formula  case  theory  remark  energy barrier relative to the adsorbed reactants [eV]  energy of the transition state with respect to the infinitely separated reactants [eV]  reverse barrier height measured from the adsorbed product state [eV]  effective barrier with desorption included (largest climb from any state to a later one along the reaction path) [eV]
(101)-oriented alpha-cristobalite SiO2 with a silanol number of 4.9 OH/nm2 (all single silanols)  reaction Ge-O-H* + ZrCl4 → Ge-O-ZrCl3* + HCl (next cycle's ligand exchange; following O-H* + GeCl4 → O-GeCl3* + HCl and then O-GeCl3* + H2O → O-GeCl2(OH)* + HCl and then O-GeCl2(OH)* + H2O → O-GeCl(OH)2* + HCl and then O-GeCl(OH)2* + H2O → O-Ge(OH)3* + HCl; the grafted Ge is bonded to one O of the surface), calculated in a cell of 1.63 square nanometers  rev-vdW-DF2//r²SCAN+rVV10  r2SCAN+rVV10 missed its lab check on barriers; a lower path may exist  0.94  -0.42  0.23  1.16